First-principles data

Crystal & Space group & Theory & Result \\
\hline
CrTi$_2$ZrN$_4$ & P2/m & PET-OMat-S (machine-learned potential) & polycrystalline shear modulus in the Voigt-Reuss-Hill approximation 134.2 GPa; Young's modulus E in the Hill approximation 341.6 GPa \\
ordered ZnSe$_{0.5}$Te$_{0.5}$ & P3m1 & SevenNet-0 (machine-learned potential) & polycrystalline shear modulus in the Voigt-Reuss-Hill approximation 14.31 GPa; Young's modulus E in the Hill approximation 38.89 GPa; C$_{11}$ 65.98 GPa; C$_{12}$ 38.66 GPa; C$_{13}$ 30.31 GPa; C$_{33}$ 83.28 GPa \\